Simulation summary

At the HSE06 hybrid DFT level, rhombohedral ordered Mg1.5Zn0.5SnO4 [R-3m] shows a calculated band gap Eg of 3.09 eV.